Formula & System & Functional & O-In distance at the transition state (a bond that the reaction forms) [Å] & H-As distance at the transition state (a bond that the reaction forms) [Å] & O-H distance at the transition state (a bond that the reaction breaks) [Å] & Lower bound on the transition state's imaginary frequency [cm-1] \\
\hline
clean InAs (110) & reaction H2O(g) → OH* + H* (dissociative adsorption; OH goes to the In atom and H to the As atom) at two bonded surface atoms (bare In and bare As), 1.57 nm² cell & r2SCAN+rVV10 & 2.08 & 1.65 & 1.55 & 502 \\